First-principles data

HSE06+D3(BJ) predicts that SiGeS2Se2 [#4] has an electron effective mass of 0.78 m_0.
rev-vdW-DF2 gives ScGeS [P4/nmm] a DOS near EF (about ±0.2 eV) of 0.337 states/eV per atom.